Calculated properties

Task: estimate the r2SCAN with spin–orbit coupling result for RbMgCl₃ (space group P6₃/mmc).
Answer: magnitude of the valence-band spin splitting 0.00 meV, valence-band spin-splitting coefficient α 0.00 eV Å, CB spin splitting 0.00 meV and coefficient α of the linear-in-k spin splitting in the conduction band 0.00 eV Å

Q: What does r2SCAN with spin–orbit coupling give for LaPaSi₂O₈ (space group I4̄m2)?
A: The magnitude of the valence-band spin splitting is 0.00 meV and the CB spin splitting is 37 meV.

Task: estimate the r2SCAN with spin–orbit coupling result for TlBa₂Nb₃O₁₀ (space group P4/mmm).
Answer: magnitude of the valence-band spin splitting 0.00 meV, valence-band spin-splitting coefficient α 0.00 eV Å, CB spin splitting 0.00 meV and coefficient α of the linear-in-k spin splitting in the conduction band 0.00 eV Å

Q: What does r2SCAN with spin–orbit coupling give for Y2OBr3 (space group C2/m)?
A: The magnitude of the valence-band spin splitting is 0.00 meV, the valence-band spin-splitting coefficient α is 0.00 eV Å, the CB spin splitting is 0.00 meV and the coefficient α of the linear-in-k spin splitting in the conduction band is 0.00 eV Å.